DFT results

corundum (aluminum(III) oxide), (Ge_{Al} + Zr_{Al}) complex, charge -1, spin 1/2, about C3 symmetry, nucleus: Al with 6 O at 1.85 to 1.98 Å, 4.75 Å from the atom with the most spin, mean of 3 alike by PBEsol on HSE06 geometries (remark: the isotropic part lacks core polarization) → ²⁷Al isotropic hyperfine coupling constant 7.14 MHz, ²⁷Al dipolar hyperfine coupling b (A_∥ = a_iso + 2b) 0.32 MHz